First-principles data

1. Sr4Ba3O7 (space group No. 71), (011) facet: DFT-r2SCAN E_surf 0.6 J m⁻²
2. Pt8Co3 (space group No. 12), (111) facet: DFT-r2SCAN E_surf 2.1 J m⁻²
3. orthorhombic beryllium silicon nitride, (010) facet: DFT-r2SCAN E_surf 2.6 J m⁻²
4. Sn2MnO6 (space group No. 136), (110) facet: r2SCAN+U E_surf 1.2 J m⁻²
5. NbTa4B6 (space group No. 65), (131) facet: DFT-r2SCAN E_surf 3.0 J m⁻²
6. Zr3Ba2S8 (space group No. 12), (021) facet: DFT-r2SCAN E_surf 0.5 J m⁻²
7. β-lutetium disilicate, (110) facet: DFT-r2SCAN E_surf 1.2 J m⁻²
8. TiNi2Si (space group No. 225), (110) facet, non-spin-polarized: DFT-r2SCAN E_surf 1.9 J m⁻²
9. ordered Mg0.75Hg0.25S (space group No. 215), (110) facet: DFT-r2SCAN E_surf 0.6 J m⁻²
10. PdNi2Sc6 (space group No. 71), (010) facet, non-spin-polarized: DFT-r2SCAN E_surf 1.4 J m⁻²
11. SnHfO4 (space group No. 65), (100) facet: DFT-r2SCAN E_surf 1.2 J m⁻²
12. W7Ti (space group No. 123), (312) facet: DFT-r2SCAN E_surf 3.7 J m⁻²
13. rubidium bisulfide (RbSH) (space group No. 11), (111) facet: DFT-r2SCAN E_surf 0.2 J m⁻²
14. RuCa3NaO6 (space group No. 167), (10-11) facet: DFT-r2SCAN (remark: may be polar) E_surf 1.3 J m⁻²
15. Zr4AlN3 (space group No. 194), (20-23) facet: DFT-r2SCAN E_surf 2.0 J m⁻²
16. ordered PbTe0.5Se0.5 (space group No. 166), (21-34) facet: r2SCAN+rVV10 E_surf 0.4 J m⁻²
17. Ag2SrSiS4 (space group No. 23), (001) facet: DFT-r2SCAN E_surf 0.4 J m⁻²
18. PrGeO (space group No. 166), (10-14) facet: r2SCAN+rVV10 E_surf 0.9 J m⁻²
19. A15 Nb3Sb, (221) facet: DFT-r2SCAN E_surf 2.1 J m⁻²
20. Al2SiTe (space group No. 33), (110) facet: r2SCAN+rVV10 E_surf 0.7 J m⁻²
21. ordered MoTe0.5Se1.5 (space group No. 156), (01-11) facet: r2SCAN+rVV10 (remark: may be polar) E_surf 1.1 J m⁻²
22. CdCu2SiSe3S (space group No. 8), (001) facet: DFT-r2SCAN (remark: may be polar) E_surf 1.0 J m⁻²
23. ReCs3O4 (space group No. 121), (101) facet: r2SCAN+rVV10 E_surf 0.4 J m⁻²
24. Cs8NaAu6 (space group R-3), (11-23) surface: DFT-r2SCAN E_surf 0.2 J m⁻²
25. Ba2ThSe4 (space group Pbam), (010) surface: r2SCAN+rVV10 E_surf 0.7 J m⁻²
26. Ga4As3P (space group P-43m), (211) surface: r2SCAN+rVV10 E_surf 1.2 J m⁻²
27. AuTh3 (space group No. 63), (021) facet: r2SCAN+rVV10 E_surf 1.5 J m⁻²
28. cubic antiperovskite Ca3PN, (310) facet: r2SCAN+rVV10 E_surf 1.1 J m⁻²
29. BaSr2Y6O12 (space group P-6), (10-10) surface: DFT-r2SCAN E_surf 1.0 J m⁻²
30. CdAg2GeTe3S (space group No. 8), (001) facet: r2SCAN+rVV10 E_surf 0.4 J m⁻²
31. AlTl3Cl6 (space group No. 36), (100) facet: r2SCAN+rVV10 (remark: perhaps lowered by a distortion) E_surf 0.1 J m⁻²
32. alpha-strontium metatantalate, (001) facet: DFT-r2SCAN (remark: perhaps lowered by a distortion) E_surf 1.0 J m⁻²